DFT results

formula, symmetry, method, result
brannerite-type V2CuO6, "C2/m, monoclinic", r2SCAN meta-GGA, CBM effective mass 17.00 m0
La2TeS2, "P-3m1, trigonal", r²SCAN + SOC, r²SCAN bandgap including SOC 2.08 eV
TiNa2F5, "P21/c, monoclinic", r²SCAN+U, average Bader volume of Na 8.4 Å³; average Bader volume of Ti 8.1 Å³; average Bader volume of F 15.9 Å³
ScPSe2S2, P-1, r²SCAN+rVV10, energy above the convex hull 10 meV atom⁻¹; cohesion energy 4.19 eV atom⁻¹; mass density 3.44 g cm⁻³